Simulation summary

Q: What does PBEsol+D3(BJ) give for tetragonal Cl2CuLi (P4/mmm, tetragonal) (remark: doubtful)?
A: The hole mass (harmonic mean over directions) is 0.713 m_e.

Q: What does LDA+U give for monoclinic AuO7SbV2 (C2, monoclinic) (-1.5% isotropic strain within the (001) plane) (remark: doubtful)?
A: The hole mass (harmonic mean over directions) is 1.661 m_e.

Q: What does DFT-PBE give for rhombohedral CdTe2Zn (R3m, rhombohedral) (-3.6% isotropic strain within the (0001) plane)?
A: The hole mass (harmonic mean over directions) is 0.166 m_e, the energy relative to the unstrained cell is 21.44 meV/atom and the mean in-plane stress, positive in tension is -2.927 GPa.

Q: What does DFT (LDA) give for orthorhombic GeN8Si2Sn3 (Imm2, orthorhombic) (+3.38% shear deformation between [001] and [010])?
A: The hole mass (harmonic mean over directions) is 0.899 m_e.

Q: What does DFT (r2SCAN) give for rhombohedral AlAsInP (R3m, rhombohedral) (-1% isotropic strain within the (0001) plane)?
A: The hole mass (harmonic mean over directions) is 0.215 m_e.

Q: What does DFT-PBE give for orthorhombic Ba2BiO6Ta (Pmm2, orthorhombic)?
A: The hole mass (harmonic mean over directions) is 1.024 m_e.

Task: estimate the DFT-PBEsol result for rhombohedral Al2LaO6Y (R32, rhombohedral) (ε_[11-20] = +2.4%, uniaxial) (remark: doubtful: the cells may differ in a second way, such as a distortion that only some of them made, so their differences needn't come from the stated change).
Answer: hole mass (harmonic mean over directions) 1.042 m_e and energy relative to the unstrained cell 4.586 meV/atom

Q: What does DFT-PBE give for cubic zirconium dioxide (at 9 GPa)?
A: The hole mass (harmonic mean over directions) is 0.706 m_e.

Task: estimate the DFT (r2SCAN) result for La2ScAlO6 (C2/m) (+1.5% biaxial strain in the (100) plane).
Answer: hole mass (harmonic mean over directions) 1.519 m_e, energy relative to the unstrained cell 5.735 meV/atom and mean in-plane stress, positive in tension 5.234 GPa

Q: What does DFT-PBE give for monoclinic aluminium tantalate (AlTaO4) (C2/m, monoclinic) (-2.4% isotropic strain within the (001) plane)?
A: The hole mass (harmonic mean over directions) is 2.554 m_e, the energy relative to the unstrained cell is 17.08 meV/atom and the mean in-plane stress, positive in tension is -9.858 GPa.

Task: estimate the DFT (r2SCAN) result for cubic AlLi3SrTe4 (P-43m, cubic) (+1% isotropic strain within the (001) plane).
Answer: hole mass (harmonic mean over directions) 0.843 m_e

Experimentally, unstrained TiO2 (anatase, I41/amd) has a hole mass of 0.8 m_e (298 K).
Q: What does DFT-PBEsol give for TiO2 (P6422) (-3% biaxial strain in the (0001) plane, other dimensions held) (remark: doubtful)?
A: The hole mass (harmonic mean over directions) is 1.938 m_e.

Q: What does PBE+D3(BJ) give for trigonal N2PbTi (P3m1, trigonal)?
A: The hole mass (harmonic mean over directions) is 0.478 m_e.

Q: What does TASK give for orthorhombic GeN4SiSn (I2_12_12_1, orthorhombic) (remark: doubtful)?
A: The hole mass (harmonic mean over directions) is 2.132 m_e.

Task: estimate the BLYP result for rhombohedral Al3InO6 (R3, rhombohedral).
Answer: hole mass (harmonic mean over directions) 2.371 m_e

Q: What does DFT (LDA) give for trigonal AlAs4Ga3 (P3m1, trigonal) (at 2 GPa)?
A: The hole mass (harmonic mean over directions) is 0.147 m_e.